DFT results

| Compound | Symmetry | Case | Method | Remark | Result |
|---|---|---|---|---|---|
| Zn2AlIn3O8 | R-3m | - | DFT-r2SCAN | doubtful | hole effective mass (harmonic mean over directions) 1.447 mₑ |
| HfRhCuSi2 | F222 | - | DFT-PBEsol | - | electronic density of states near the Fermi level (within about 0.4 eV) 0.435 states/eV per atom; max. Γ phonon freq. (computed cell) 533.3 1/cm |
| LaY2In3 | P4/mmm | - | DFT-HSE06 | - | incompressibility 58 GPa |
| Cd4S2SeTe | P3m1 | - | DFT-r2SCAN | without LO-TO splitting | top zone-centre optical mode 287 1/cm |
| BSi2P | I-42d | -1.2% uniaxial strain along [100] | DFT (LDA) | - | theoretical lowest direct bandgap 0.192 eV |
| Ga4P3Bi | P-43m | - | DFT-PBEsol | - | mean atomic volume 22.6 Å³/atom |
| RhAuSn2 | P-3m1 | - | DFT-r2SCAN | - | ρ0 × λ (∥ c) 18.85 10⁻¹⁶ Ω m² |
| CsAgCdO2 | C2/m | - | N12 | doubtful: it includes the strain energy of another functional's geometry | E_f -0.65 eV atom⁻¹ |